First-principles data

Calculations on a free-standing 0.84 nm thick (0001) film of VSi2 (space group P6222) (4 atomic layers) with r²SCAN (remark: not checked against measurements; magnetic here, unlike the bulk, perhaps spuriously) yield an excess energy with respect to bulk at 0 K of 0.385 eV atom⁻¹ and an effective surface energy γ$_{eff}$ at 0 K (excess energy per nominal area) of 2.08 J m⁻².

Calculations on Ag substituting for Si in α-quartz SiO$_{2}$ (charge -2, spin 1/2, about C2 symmetry, nucleus: Si with 4 O at 1.59 to 1.62 Å, 6.23 Å from the atom with the most spin, mean of 2 alike) with DD-PBE0 on HSE06 geometries (remark: the isotropic part lacks core polarization) yield a ²⁹Si isotropic hf coupling (A$_{xx}$ + A$_{yy}$ + A$_{zz}$)/3 of -0.55 MHz and a ²⁹Si anisotropic HFCC A$_{aniso}$ (A∥ = A$_{iso}$ + 2A_aniso) of -0.11 MHz.